## HfO2(-111) (monoclinic, fluorinated, F coverage 18.3 nm⁻²), surface Hf atom (bonded to 3 O and 4 F, and to N of the adsorbate; 1.8 Å below the adsorbate-free surface's top heavy atom) beside intact adsorbed NMe3, coverage 0.76 per nm²
r2SCAN+rVV10 results
remark: the surface is metastable, as it has a lower form; a bond of the surface opens
Hf-O bond length (min): 1.98 Å
maximum Hf–O bond length: 2.14 Å
Hf-F bond length (min): 2.12 Å
maximum Hf–F bond length: 2.33 Å
length of the Hf-N bond to the adsorbed species: 2.44 Å